DFT results

rev-vdW-DF2 gives the band of the O-H stretch of OH bonded to Hf (the higher in wavenumber of 2 such; one mode per cell) at the reacting site before the step O-H* + O-Hf(OH)3* → (O)2Hf(OH)2* + H2O (earlier: HfCl4 binds at O-H and loses Cl as HCl, then H2O replaces the grafted group's Cl with OH, releasing HCl (three times)) on amorphous SiO2 with 4.1 OH per nm² (1.5 nm² cell) (remark: not checked against measurements; one small patch, and a learned potential made the glass) an infrared band strength per cell for out-of-plane polarisation of 140 km/mol.
DFT (PBEsol) predicts that the band of the bend of SiH bonded to three Si (6 modes per cell) at the reacting site after the step N-H* + HfCl4 → N-HfCl3* + HCl on Si(100)-(2×1) with coadsorbed NH2 and H (one pair per dimer, all NH2 along one edge of the dimer row) (simulation cell of 1.2 nm²) (remark: not checked against measurements; the product may have lower forms) has an infrared band strength per cell for out-of-plane polarisation of 2.1 km/mol.